CuTaO3F (space group P-1, No. 2) by r²SCAN+U => largest magnetic moment from the spin density integrated over an atomic sphere 0.74 Bohr magnetons
La3Pt4Al2 (space group C2/m) by r²SCAN => small-sphere absorption in water over the 400–700 nm range 20 μm²/μm³, small-sphere absorption in water over the 700–1350 nm range 6.0 μm²/μm³
W4MoCr (space group P4/mmm, No. 123) by r²SCAN => reflectivity for light of wavelength 450 nm 58 %, reflectivity for light of wavelength 550 nm 56 %, reflectivity for light of wavelength 633 nm 57 %, reflectivity for light of wavelength 650 nm 57 %
Sr2LaIrO6 (space group R-3, No. 148) by HSE06 => calculated bandgap energy 1.10 eV
Cs2InAcBr6 (space group P21/c) by r²SCAN+rVV10 => zz component of the Cs electric-field-gradient tensor in its principal axis system -2.28 ×10²¹ V/m², quadrupole asymmetry parameter for cesium 0.59, magnitude of the Cs quadrupole coupling constant 0.189 MHz, max. NQR freq. (Cs) 0.039 MHz, zz component of the In electric-field-gradient tensor in its principal axis system 1.78 ×10²¹ V/m², quadrupole asymmetry parameter for indium 0.14
tricesium antimonide (Cs3Sb) (space group P6_3/mmc, No. 194) by r²SCAN+rVV10 => electron density-of-states effective mass 0.22 mₑ, effective density of states for electrons at room temperature 2.6e+18 per cm³, energy separation between the two lowest conduction bands 1.43 eV, effective mass of a hole (m*_h) 2.0 mₑ, m*_DOS,h 3.9 mₑ, valence band effective density of states N_v at room temperature 1.9e+20 per cm³
LaPtIn3 (space group I4mm, No. 107) by r²SCAN => formation energy -0.74 eV per atom
Cu2HfSeS2 (space group C2/m, No. 12) by r²SCAN => formation energy -0.96 eV per atom
lead zirconate titanate 50/50 (Pb2ZrTiO6) (space group Cm, No. 8) by r²SCAN => zz component of the Zr electric-field-gradient tensor in its principal axis system 5.28 ×10²¹ V/m², quadrupole asymmetry parameter for zirconium 0.28, magnitude of the Zr quadrupole coupling constant 22.5 MHz, max. NQR freq. (Zr) 6.64 MHz, zz component of the Ti electric-field-gradient tensor in its principal axis system 5.11 ×10²¹ V/m², quadrupole asymmetry parameter for titanium 0.90
iodine oxytrifluoride (IOF3) (space group P2_12_12_1, No. 19) by r²SCAN shifted to the HSE06 gap + spin-orbit coupling => real part of the refractive index for E ∥ a at 589 nm 1.83, n_b(589 nm) 1.79, refractive index for 589 nm light polarised parallel to the c-axis 1.89
LaIn (space group Cmcm) by r²SCAN => reflectivity for light of wavelength 450 nm 56 %, reflectivity for light of wavelength 550 nm 58 %, reflectivity for light of wavelength 633 nm 59 %, reflectivity for light of wavelength 650 nm 59 %
BaZnH4 (space group I4_1/amd, No. 141) by r²SCAN => VB1–VB2 splitting 1.10 eV
cesium trichlorocobaltate(II) (CsCoCl3) (space group P6_3/mmc, No. 194) by r²SCAN+U+rVV10 => m_e* in the ab plane 36 mₑ
LaPdIn (space group Pnma) by r²SCAN => ρλ figure of merit along the worst transport axis 31.0 ×10⁻¹⁶ Ω m²
FeCo2SnN (space group P4/mmm, No. 123) by r²SCAN => magnetization M 0.21 μ_B/atom
ScMgPd4Ga2 (space group R-3m, No. 166) by r²SCAN => reflectivity for light of wavelength 450 nm 42 %, reflectivity for light of wavelength 550 nm 47 %, reflectivity for light of wavelength 633 nm 46 %, reflectivity for light of wavelength 650 nm 47 %